DFT results

## Mo_Ta defect 4.2 Å beneath the Si-terminated (101̄2) surface of TaSi₂
rev-vdW-DF2 results
remark: this method missed its lab check on pure metals
substitution energy of Mo for Ta relative to bulk Mo and bulk Ta: 0.18 eV

## W on Zr's site in amorphous Ru50Zr50, mean over sites
PBEsol on r²SCAN geometries results
remark: not checked against measurements; a learned potential made the glass; only 1 site gave a value
substitution energy relative to bulk W and bulk Zr: 1.65 eV

## P in place of one Rh atom 4.3 Å below the Rh(111) surface
RPBE on rescaled rev-vdW-DF2 geometries results
remark: the same calculation in rev-vdW-DF2 missed its lab check on pure metals
energy change on replacing one rhodium atom with phosphorus drawn from gaseous PH₃ less 3/2 H₂, the removed atom going to solid rhodium: 0.13 eV

## P in place of one Si atom 2.5 Å below the Ni/Si-terminated NiSi(111) surface, axes b < a < c
rev-vdW-DF2 results
remark: this method missed its lab check on pure metals
energy change on replacing one silicon atom with phosphorus drawn from gaseous PH₃ less 3/2 H₂, the removed atom going to solid silicon: -0.21 eV
segregation energy E_seg with respect to the same type of site at a depth of 4.9 Å (negative if this site is favoured): -0.05 eV